Computed values

At the transition-state theory on r2SCAN+rVV10 level, tetrakis(dimethylamido)hafnium adsorbed on a full inhibitor layer of dichlorodimethylsilane (bound by SiMe2Cl2 + H* → SiC2H6Cl* + HCl; 3.3 per nm²) on amorphous HfO₂ surface bearing 6.7 OH groups per nm² (surface cell area 1.19 nm², p = 10 Pa) (remark: not checked against measurements; one patch of a glass that a learned potential made; with estimated vibrations) shows a log10 of the equilibrium fractional coverage by the intact molecule at 250 °C, ignoring reactions of -8.9.